DFT results

According to DFT-LDA, C26H26Br2N2Te3 (P-1) (remark: doubtful: it includes the strain energy of another functional's geometry) has an E_f of 0.02 eV atom⁻¹.

According to DFT (PBEsol), IrSn intermetallic (R-3m) has an E_f of 0.06 eV atom⁻¹.

At the DFT-LDA level, VWMoSe6 (P3m1) (remark: doubtful) shows an E_f of -0.69 eV atom⁻¹.

At the DFT (PBEsol) level, Au4Hg3 intermetallic (Immm) shows an E_f of 0.04 eV atom⁻¹.

According to SevenNet-l3i5 (machine-learned potential), barium strontium zirconium oxide (Ba2SrZr3O9) (Cmm2) has an E_f of -3.22 eV atom⁻¹.

According to RPA@r2SCAN, NbSrNO2 (P4/mmm) has an E_f of -2.37 eV atom⁻¹.

At the DFT-LDA level, AgAu3In intermetallic (C2/c) (remark: doubtful: it includes the strain energy of another functional's geometry) shows an E_f of -0.12 eV atom⁻¹.

At the DFT (r2SCAN) level, niobium molybdenum sulfide (NbMo2S4) (C2/m) shows an E_f of -0.90 eV atom⁻¹.

According to DFT (r2SCAN), AuCo2Sn2 (Pmma) (remark: doubtful: it includes the strain energy of another functional's geometry) has an E_f of 0.04 eV atom⁻¹.

According to DFT (PBEsol), La6GePb2 (Amm2) has an E_f of -0.56 eV atom⁻¹.

At the DFT-LDA level, La2Sc4As2S (Cm) (remark: doubtful: it includes the strain energy of another functional's geometry) shows an E_f of -1.11 eV atom⁻¹.

According to DFT (PBEsol), magnesium yttrium tungsten oxide (Mg2YWO6) (R3) has an E_f of -2.73 eV atom⁻¹.

At the rev-vdW-DF2 level, Mo2TaS3Se3 (Cm) shows an E_f of -0.90 eV atom⁻¹.

According to hybrid DFT (HSE06), La3Pd4Cd4 (Immm) has an E_f of -0.75 eV atom⁻¹.

At the hybrid DFT (HSE06) level, BaLaO6I (P312) (remark: doubtful: it includes the strain energy of another functional's geometry) shows an E_f of -1.94 eV atom⁻¹.

According to DFT (PBEsol), MgAu2SiS2TeSe (Cc) has an E_f of -0.27 eV atom⁻¹.

According to SCAN, RhNi2Cu5 intermetallic (C2/m) (remark: doubtful: it includes the strain energy of another functional's geometry) has an E_f of 0.07 eV atom⁻¹.

At the DFT (PBEsol) level, Sn3Pb4S6Se (Cm) shows an E_f of -0.51 eV atom⁻¹.

At the rev-vdW-DF2 level, ordered ZrS1.5Se0.5 (C2/m) shows an E_f of -1.61 eV atom⁻¹.

According to BLYP, RhIn2 intermetallic (I4/mcm) has an E_f of -0.25 eV atom⁻¹.

At the PET-OMat-S (machine-learned potential) level, Fe6Cu3PdNi2 intermetallic (P4/mmm) shows an E_f of 0.06 eV atom⁻¹.

According to DFT-LDA, Ga8Te5Se3 (Pm) (Pm order with 47% unlike pairs) (remark: doubtful: it includes the strain energy of another functional's geometry) has an E_f of -0.38 eV atom⁻¹.

At the DFT (r2SCAN) level, lanthanum germanide (LaGe3) (P63/mmc) shows an E_f of -0.49 eV atom⁻¹.

According to DFT (r2SCAN), Au3NbSe3Te (R3m) has an E_f of -0.38 eV atom⁻¹.

According to DFT (r2SCAN), CuGeF6 (P-1) has an E_f of -2.34 eV atom⁻¹.

At the BEEF-vdW level, TiNi4In3 intermetallic (I4/mmm) shows an E_f of -0.21 eV atom⁻¹.

According to hybrid DFT (HSE06), Ti4C3O (Cmmm) has an E_f of -1.49 eV atom⁻¹.

At the r2SCAN+D3(BJ) level, C10H4F2O2Te (Pnma) shows an E_f of -0.25 eV atom⁻¹.

According to DFT-LDA, FePt3Cd2 intermetallic (P4/mmm) (remark: doubtful: it includes the strain energy of another functional's geometry) has an E_f of -0.22 eV atom⁻¹.

At the vdW-DF2 level, MgGa2O4 (Cmce) shows an E_f of -2.32 eV atom⁻¹.

According to DFT (PBEsol), Hf3WCo2Ge3 (Amm2) has an E_f of -0.62 eV atom⁻¹.

At the MS0 level, LiAu4Sn intermetallic (F-43m) (remark: doubtful: it includes the strain energy of another functional's geometry) shows an E_f of -0.22 eV atom⁻¹.